We ran Meep, on r2SCAN on LiTbSb2 (space group P4/nmm) and found that its image contrast of the mask's dense lines is 92.4 % and its mask ΔBF between two pitches is 10.9 nm.
When Nb5Sn (space group Cmmm, orthorhombic) is calculated with Meep, on r2SCAN, the image contrast of the mask's dense lines is 91.8 % and the mask ΔBF between two pitches is 11.3 nm.
When PrNi2Sn2 (space group I4/mmm, tetragonal) is calculated with Meep, on r2SCAN, the image contrast of the mask's dense lines is 92.2 % and the mask ΔBF between two pitches is 9.3 nm.
When perovskite CaOsO3 is calculated with Meep, on r2SCAN, the image contrast of the mask's dense lines is 100 % and the mask ΔBF between two pitches is 13.0 nm.
When Fe6Ge2B (space group P-62m) is calculated with Meep, on r2SCAN, the image contrast of the mask's dense lines is 94.4 % and the mask ΔBF between two pitches is 7.2 nm.
We ran Meep, on r2SCAN on Ba4Bi3O10 (space group I4/mmm, tetragonal) and found that its image contrast of the mask's dense lines is 100 % and its mask ΔBF between two pitches is 14.3 nm.
We ran Meep, on r2SCAN on Pd2Bi (space group I4/mmm, tetragonal) and found that its image contrast of the mask's dense lines is 93.8 % and its mask ΔBF between two pitches is 9.9 nm.
We ran Meep, on r2SCAN on BaPd2Al5 (space group Immm) and found that its image contrast of the mask's dense lines is 94.0 % and its mask ΔBF between two pitches is 13.0 nm.
When La2NiOsO6 (space group R-3) is calculated with Meep, on r2SCAN with the gap of HSE06, the image contrast of the mask's dense lines is 99.9 % and the mask ΔBF between two pitches is 14.5 nm.
When CCTO (CaCu3Ti4O12) is calculated with Meep, on r2SCAN with the gap of HSE06, the image contrast of the mask's dense lines is 99.4 % and the mask ΔBF between two pitches is 7.0 nm.
We ran Meep, on r2SCAN on Ba2NiRuO6 (space group P63/mmc, hexagonal) and found that its image contrast of the mask's dense lines is 99.8 % and its mask ΔBF between two pitches is 10.9 nm.
We ran Meep, on r2SCAN on Mg2ZnAl3 (space group R-3m, rhombohedral) and found that its image contrast of the mask's dense lines is 94.8 % and its mask ΔBF between two pitches is 20.2 nm.
When SrLaCd (space group I4/mmm, tetragonal) is calculated with Meep, on r2SCAN, the image contrast of the mask's dense lines is 94.2 % and the mask ΔBF between two pitches is 15.9 nm.
We ran Meep, on r2SCAN on Ca7Pb3N2 (space group Cmmm, orthorhombic) and found that its image contrast of the mask's dense lines is 94.3 % and its mask ΔBF between two pitches is 15.3 nm.
When SmNi2Sb2 (space group P4/nmm, tetragonal) is calculated with Meep, on r2SCAN+rVV10, the image contrast of the mask's dense lines is 93.4 % and the mask ΔBF between two pitches is 8.6 nm.
When Sc3Pd5 (space group Cmmm, orthorhombic) is calculated with Meep, on r2SCAN, the image contrast of the mask's dense lines is 92.3 % and the mask ΔBF between two pitches is 13.3 nm.
When Cu7Ag (space group Pmmm) is calculated with Meep, on r2SCAN, the image contrast of the mask's dense lines is 94.5 % and the mask ΔBF between two pitches is 12.7 nm.
We ran Meep, on r2SCAN on CaNi2Ge2 (space group I4/mmm, tetragonal) and found that its image contrast of the mask's dense lines is 96.2 % and its mask ΔBF between two pitches is 6.2 nm.
When Nd3Ag4Sn4 (space group Immm, orthorhombic) is calculated with Meep, on r2SCAN, the image contrast of the mask's dense lines is 93.2 % and the mask ΔBF between two pitches is 12.0 nm.
When TiW4 (space group C2/m, monoclinic) is calculated with Meep, on r2SCAN, the image contrast of the mask's dense lines is 90.4 % and the mask ΔBF between two pitches is 11.8 nm.
We ran Meep, on r2SCAN+rVV10 on As5Se8 (space group F-43m, cubic) and found that its image contrast of the mask's dense lines is 92.4 % and its mask ΔBF between two pitches is 14.5 nm.
We ran Meep, on r2SCAN on Mg2NiGe (space group P21/m, monoclinic) and found that its image contrast of the mask's dense lines is 92.8 % and its mask ΔBF between two pitches is 13.9 nm.
We ran Meep, on r2SCAN on AgAu7 (space group Fm-3m, cubic) and found that its image contrast of the mask's dense lines is 98.8 % and its mask ΔBF between two pitches is 6.2 nm.
We ran Meep, on r2SCAN on Fe8Al3 (space group R-3m) and found that its image contrast of the mask's dense lines is 97.3 % and its mask ΔBF between two pitches is 6.0 nm.